{"formula": "gaseous FeBr", "xc": "ωB97M-V//PBE0-D3(BJ)", "remark": "a ground state's spin is unsure", "energy of the sextet relative to the quartet [kJ/mol]": 17.1}
{"formula": "gaseous RuF", "xc": "PBE0-D3(BJ)", "remark": "spin-orbit coupling is treated only roughly", "energy of the sextet relative to the quartet [kJ/mol]": 28.4, "ΔE(BS doublet − quartet) [kJ/mol]": 59.4}